1. zinc-blende BePo (F-43m): DFT-HSE06 calculated least direct gap 2.46 eV
2. chalcopyrite AgInSe2 (I-42d): DFT-HSE06 calculated least direct gap 0.93 eV [measured: band gap = 1.24 eV (chalcopyrite)]
3. Cu2I3Li (Cmc2_1): DFT-HSE06 calculated least direct gap 3.42 eV
4. NO4PSr3 (P6_3mc): DFT-r2SCAN calculated least direct gap 3.56 eV